Simulation summary

crystal  space group  method  remark  result
Ag3Ca2Ge4Mn  C222  DFT (PBEsol)  -  cell volume per atom 19.2 Å³/atom
Ca3F2Ge  Cmcm  DFT (r2SCAN)  -  harmonic average of the effective mass of holes over crystal directions 0.420 mₑ
BiCl6Li  P312  PET-MAD-S 1.6 (machine-learned potential)  -  elastic modulus C44 3.53 GPa; ν_VRH 0.292; longitudinal sound speed in the polycrystalline material 2.698 km s⁻¹; v_t (polycrystal) 1.463 km s⁻¹; Debye temperature from elastic wave velocities 165.6 K
Al4NbTi3  Pm  PET-OMAD-S (machine-learned potential)  -  cell volume per atom 16.0 Å³/atom
CHf3N3Ti  Immm  r2SCAN+SOC  -  cell volume per atom 11.3 Å³/atom
Al2AuZr  P4/mmm  DFT (PBEsol)  without LO-TO splitting  highest phonon wavenumber at q = 0 (without LO–TO splitting) 324 cm^-1
Al2GaLu2N5  I-4m2  TM  -  harmonic average of the effective mass of holes over crystal directions 1.262 mₑ
Ge2NbTa2  P4/mbm  DFT (r2SCAN)  -  elastic modulus C33 288.1 GPa; elastic modulus C44 124.8 GPa; ν_VRH 0.295; longitudinal sound speed in the polycrystalline material 5.190 km s⁻¹; v_t (polycrystal) 2.800 km s⁻¹; Debye temperature from elastic wave velocities 364.9 K